crystal & space group & functional & optical absorption edge at 1 μm⁻¹ (direct transitions only) [eV] & calculated excess of the optical onset over the energy gap [eV] & optical absorption edge at 10 μm⁻¹ (direct transitions only) [eV] & direct absorption coefficient at 589 nm [per μm] & photovoltaic efficiency limit of a 0.5 μm film from direct optical transitions [%] \\
\hline
ScCd$_{2}$NaF$_{8}$ & Cmmm, orthorhombic & r²SCAN shifted to the HSE06 gap & 7.07 & 0.47 & 7.96 & 0.00 & 0.0 \\
MgYLiCl$_{6}$ & P$\bar{3}$1c, trigonal & r²SCAN shifted to the HSE06 gap & 6.39 & 0.20 & 6.59 & 0.00 & 0.0 \\
MgLi$_{3}$Na$_{3}$Br$_{8}$ & R$\bar{3}$m, rhombohedral & r²SCAN+rVV10 shifted to the HSE06 gap & 5.72 & 0.03 & 6.57 & 0.00 & 0.0 \\
NpCoMg$_{2}$O$_{6}$ & R3, rhombohedral & r²SCAN+U shifted to the HSE06 gap & 3.41 & 0.48 & 3.67 & 0.00 & 1.5 \\
AcZrRuO6 & P312 & r²SCAN shifted to the HSE06 gap & 3.01 & 0.11 & 3.17 & 0.00 & 3.9 \\
NaK$_{3}$Br$_{4}$ & Cmmm, orthorhombic & r²SCAN+rVV10 shifted to the HSE06 gap & 5.54 & 0.01 & 6.29 & 0.00 & 0.0 \\
Cr$_{5}$P$_{4}$O$_{16}$ & P$\bar{1}$, triclinic & r²SCAN+U shifted to the HSE06 gap & 2.81 & 0.01 & 5.25 & 0.00 & 4.7 \\
RbCo2ScBr8 & C2/m & r²SCAN+U+rVV10 shifted to the HSE06 gap & 3.66 & 0.09 & 4.11 & 0.00 & 0.6 \\